Computed values

## SnBi (I-4m2, tetragonal)
r2SCAN+rVV10 results
density: 8.97 g/cm³
energy above competing phases: 91 meV/atom
cohesive energy: 2.92 eV/atom
states at Fermi level: 0.53 per eV per atom

## CaGeI4 (C2/m)
HSE06+D3 results
energy of formation: -1.1 eV per atom

## TaVC (111) (P2/m, monoclinic)
DFT-r2SCAN results
work function: 4.6 eV

## MgCdSn2Sb4 (I-4, tetragonal)
r2SCAN+rVV10 results
energy of formation: -0.1 eV per atom